Sc4In3N7 [R-3m, rhombohedral], R-3m-ordered, unlike-pair fraction 14% / PET-OMAD-S (machine-learned potential) / frequency of the lowest Γ-point optical mode (negative values denote imaginary frequencies): 70.11 cm^-1
SiGe3C4 [P-43m, cubic] / PBEsol / frequency of the lowest Γ-point optical mode (negative values denote imaginary frequencies): 212.0 cm^-1 / orientationally averaged electronic relative permittivity εr,∞: 7.788 / zero-frequency electronic refractive index (directional average): 2.791 / birefringence n∥ − n⊥ relative to the optic axis: 0.000
wurtzite aluminium antimonide [P6_3mc, hexagonal] / PET-OMAD-S (machine-learned potential) / frequency of the lowest Γ-point optical mode (negative values denote imaginary frequencies): 47.60 cm^-1
perovskite caesium cadmium fluoride, +1% isotropic strain within the (001) plane / PBEsol / frequency of the lowest Γ-point optical mode (negative values denote imaginary frequencies): 74.75 cm^-1
corundum-type In2O3 [R-3c], +2% biaxial strain in the (0001) plane / PBEsol+D3(BJ) / frequency of the lowest Γ-point optical mode (negative values denote imaginary frequencies): 120.5 cm^-1
BeMgO2 [P3m1, trigonal] / SevenNet-0 (machine-learned potential) / frequency of the lowest Γ-point optical mode (negative values denote imaginary frequencies): 210.2 cm^-1
RuCo3 [C2/m, monoclinic] / PET-OMat-S (machine-learned potential) / frequency of the lowest Γ-point optical mode (negative values denote imaginary frequencies): 114.7 cm^-1
HfPtS4 [P2/m, monoclinic], uniaxially strained by -3% along [001] / PBE+D3(BJ) / frequency of the lowest Γ-point optical mode (negative values denote imaginary frequencies): -83.10 cm^-1